Computed values

Ge on In's site near the interface of amorphous HfO2 on amorphous In3GaZn2O8, 0.7 Å into the amorphous In3GaZn2O8 from interface 2, at a site bonded to 6 O, Fermi level at the VBM of amorphous In3GaZn2O8, against Ge and tetragonal In
functional: HSE
remark: one site in one model; a hybrid's energy for a metal is a doubtful reference; not checked against measurements
defect formation energy in charge state +1: -2.07 eV
defect formation energy in charge state 0: 1.74 eV
defect formation energy in charge state -1: 4.49 eV

gaseous AsCl2(NEtMe), name: dichloro(ethylmethylamino)arsine
functional: binary-encounter-Bethe (BEB) theory on G0W0 levels//ωB97X-D3(BJ)
remark: this method missed its lab check
peak electron-impact total ionization cross section (TICS): 21.8 Å²

zinc-blende ZnS (F4̄3m, #216), W_Zn defect
functional: G₀W₀@r2SCAN + r2SCAN relaxation energies
remark: spin-orbit coupling matters here, and is left out; less sure for a partly filled d or f shell; the host's gap may be too narrow; not converged with the cell's size; not checked against measurements
E(0/1+) - E_VBM: 2.80 eV

rutile SnO₂ (P4₂/mnm, #136), Os_Sn defect, total spin moment of 2 μB in the +2 charge state and 3 μB in the +1 charge state, with a metastable structure in the +2 charge state
functional: HISS
remark: such barriers missed their lab check, and real ones can be far lower
classical electron trapping barrier from configuration-coordinate potential energy curves, defect charge +2 before capture: 0.95 eV
activation barrier for capture of an electron at charge +2, Marcus model: 1.13 eV
non-radiative hole-capture barrier by Marcus theory, starting from charge state +1: 0.00 eV

amorphous ternary oxide containing gallium and zinc in a mole ratio of 5 to 1, O atom (bonded to 3 Ga; to 2 Ga without the defect; 3.24 Å from the defect) at interstitial H (charge +1; as a hydroxyl; nearest metals Ga at 2.5 Å, Ga at 2.6 Å, Ga at 2.6 Å, Ga at 2.7 Å and Ga at 3.3 Å)
functional: LAK on r2SCAN geometries
remark: such values missed their lab check; a learned potential made the glass; includes a lasting rearrangement of the glass
electric quadrupole coupling constant C_Q of the O-17 nucleus: 5.30 MHz

2H-AlN, Co_Al defect, charge 0, spin 2, about Cs symmetry, nucleus: Co with 4 N at 1.93 to 1.96 Å, part of the defect and with the most spin
functional: HSE
Voronoi atomic spin population ρ: 3.037 electrons
atomic s spin population ρs (PAW sphere): 0.003 electrons
p-orbital spin population in the atom's PAW sphere: 0.103 electrons
integrated d spin density inside the atomic PAW sphere: 2.875 electrons

GaAs(100)-(2×2), ending in As dimers with one H each, C atom (in C5H16NSi, which has no bond to the surface; bonded to 3 H and Si; C-Si 1.85 Å; one of 2 alike) of reacted SiMe3(NMe2) (turned into C5H16NSi (with H from the slab, with no bond to the surface)), at a coverage of 0.78/nm²
functional: r2SCAN ΔSCF on r2SCAN+rVV10 geometries
remark: not checked against measurements; other products may be lower
C 1s core-level shift relative to C bonded to 3 H and one Si in gas-phase SiMe3(NMe2): 0.11 eV
initial-state C 1s binding-energy shift vs. C bound to 3 H and Si in gas-phase (dimethylamino)trimethylsilane (DMATMS): 1.69 eV
final-state contribution to the C 1s core-level shift relative to C bonded to 3 H and Si in gas-phase SiMe3(NMe2): -1.58 eV

amorphous ternary oxide containing gallium and zinc in a mole ratio of 1 to 1, O atom (bonded to 1 Ga and 2 Zn; 3.37 Å from the defect) at an O vacancy with one H 3.9 Å away (charge -1; as H on metal; the missing O was bonded to 3 Ga; the metals nearest to the vacant site are Ga at 1.3 Å, Ga at 1.5 Å, Zn at 1.8 Å, Zn at 3.2 Å and Zn at 3.3 Å)
functional: r²SCAN
remark: not checked against measurements; a learned potential made the glass; metals trap two of the electrons; without the cell's charged background, about 0.2 eV higher per unit of positive charge; with the core hole its sign may differ
O 1s binding energy shift in the initial-state approximation, relative to the O mean in the pristine film: -0.46 eV
initial-state oxygen 1s core-electron binding energy minus that of the same atom without the defect: 0.04 eV

Li_Mo in a-MoN, mean across local environments, one per site
functional: RPBE on r2SCAN geometries
remark: not checked against measurements; a learned potential made the glass; other atoms move most in some hops; only 2 sites gave a value; sites were chosen for an easy hop of the host's atom
Em (hop into adjacent Mo vacancy): 0.46 eV

CaTiO₃ perovskite, Ca site shared with 1 La and 1 K per 8 formula units, lowest arrangement found, stress-free, space group R3, pseudocubic axes a ≤ b ≤ c, single domain at 0 K and fixed strain
functional: LDA
remark: the same calculation in r2SCAN+rVV10 missed its lab check; the perovskite cell's tilts and polarity may come from its cation order; the cell is polar, so this may be a frozen ferroelectric's response; r2SCAN+rVV10 overestimates undoped CaTiO3's permittivity
mean zero-frequency dielectric permittivity ε(0): 113
a-axis static dielectric constant: 113
static εr along b: 113
c-axis static dielectric constant: 113

dissociation of adsorbed HF into adsorbed F and H on Al-terminated Al₃Ta(110) precovered with 17.2 F per nm², slab cell with a surface area of 1.4 nm²
functional: optB88-vdW//rev-vdW-DF2
remark: the same calculation in rev-vdW-DF2 missed its lab check on clean surfaces' barriers; the layer has a lower arrangement that the search missed; the surface itself rearranges; counts from the reactant's rearranged layer; the top may be too high, as its layer is in a higher form than the reactant's; may include a further rebuilding of the surface; the layer is metastable; it binds differently on the clean surface
change in transition-state energy from the clean surface, with both energies relative to the gas: 0.76 eV

α-quartz SiO₂, Hf_Si–Mg_Si pair, charge -1, spin 1/2, about C1 symmetry, nucleus: Si with 4 O at 1.61 to 1.65 Å, 4.15 Å from the atom with the most spin
functional: HSE
remark: HSE06, which gave the structure, may spread the hole too far; the isotropic part lacks core polarization
²⁹Si HFC Axx (principal value of smallest magnitude): 0.47 MHz
intermediate-magnitude principal value of the ²⁹Si hyperfine tensor: 1.06 MHz
largest-magnitude principal value of the ²⁹Si hyperfine tensor: 1.07 MHz